Task: estimate the LAK on r2SCAN geometries result for an In atom (bonded to 6 O; 3.91 Å from the defect) at an O vacancy (charge 0; the missing O was bonded to 1 In, 1 Ga and 2 Zn; nearest metals Ga at 1.5 Å, In at 1.9 Å, Zn at 2.4 Å, Zn at 2.5 Å and Zn at 3.6 Å) in amorphous InGaZnO4 of low density (5.24 g/cm³) (remark: such values missed their lab check, which had only other elements; a learned potential made the glass).
Answer: quadrupole coupling C_Q of ¹¹⁵In -260 MHz